First-principles data

crystal, symmetry, system, theory, remark, result
SiC, "P63mc, hexagonal", "Si_i at the 30° Si-core Shockley partial in the basal plane, 4H polytype, Burgers vector 1/3⟨1-100⟩, line along ⟨11-20⟩, glide plane (0001), core structure: glide set, with its core atoms paired along the line, one defect per 12.3 Å of line", r2SCAN, this method missed its lab check in Si, binding energy to the dislocation (positive = attractive) at a Fermi level 0.44 eV above the VBM 1.77 eV; binding energy to the dislocation (positive = attractive) at a Fermi level 2.44 eV above the VBM 3.17 eV
AlN, "P63mc, hexagonal", "Al-site Si at an a-type TED, Burgers vector 1/3⟨11-20⟩, line along [0001], glide plane (1-100), core structure: 4 ring, one defect per 10.0 Å of line", r2SCAN, "this method missed its lab check in Si; the clean core has a lower form, which was corrected for", "defect–dislocation binding energy for q = +1, positive for attraction 0.84 eV"
W, Im-3m, "Fe on W's site at the 1/2⟨111⟩ edge dislocation, Burgers vector 1/2⟨111⟩, line along ⟨112⟩, glide plane (110), one defect per 7.7 Å of line", RPBE on PBEsol geometries, the same calculation in r2SCAN missed its lab check, "Eb to the dislocation, positive if attractive 1.16 eV"
Ge, "Fd-3m, cubic", "Ge vacancy in the core of the 90° partial dislocation of Shockley type, Burgers vector 1/6⟨112⟩, line along ⟨110⟩, glide plane (111), core structure: glide set, with the double-period reconstruction, one defect per 16.1 Å of line", r2SCAN, this method missed its lab check in Si, "binding energy to the dislocation (positive = attractive) for a mid-gap Fermi level, charge state -1 at the core and -2 in the bulk 1.47 eV; defect–dislocation binding energy for q = 0, positive for attraction 1.47 eV; defect–dislocation binding energy for q = -1, positive for attraction 1.44 eV; defect–dislocation binding energy for q = -2, positive for attraction 1.37 eV"